First-principles data

At the r²SCAN+rVV10 with HSE06 band edges level, the cubic CdTe(110)/β-Lu2Si2O7(010) interface shows a valence offset (film less substrate) of 2.97 eV and a conduction offset (film less substrate) of -2.46 eV. At the r²SCAN+rVV10 with HSE06 band edges level, the orthorhombic YF3(111)/cubic CdTe(110) interface shows a valence offset (film less substrate) of -5.59 eV and a conduction offset (film less substrate) of 3.43 eV.